Calculated properties

PBE gives the MgPb(001) surface in C2/m (film thickness 5.4 Å) an average nearest-neighbor distance ⟨dNN⟩ of 3.184 Å, a height difference between the highest and lowest nuclei in the film of 3.224 Å and a shortest interatomic distance d_min of 3.184 Å. PBE gives Sn2Pb2P2BrCl in P2/m a mean atomic volume of 28.3 Å^3/atom. PBEsol gives a Se-for-As substitution in Ga3AsSb2 in I-4m2 (1 out of 5) a substitution energy E_sub of 0.05 eV. HSE06@PBE gives the ordered Sn0.5Si0.5O2(010) surface in Cmmm (film thickness 6.4 Å) a computed Eg of 3.33 eV.